Simulation summary

formula, space group, system, method, result
Co2NiSi6, "P-3m1, No. 164", external pressure of 4 GPa, optB88-vdW, electronic DOS in a window of about ±0.2 eV centered on the Fermi energy 0.226 states/eV per atom
epsilon-Ag3Sn, Pmmn, +3% biaxial strain in the (010) plane, DFT (PBE), electronic DOS in a window of about ±0.2 eV centered on the Fermi energy 0.287 states/eV per atom; average in-plane stress (tensile positive) 3.537 GPa